First-principles data

Calculations on ordered Cd0.5Zn0.5Te in P-4m2, tetragonal with RPBE yield a volume of 35 Å³/atom.
With PET-OMat-S (machine-learned potential), we obtain for CdZnS2 in P3m1 a formation energy of -0.7 eV/atom.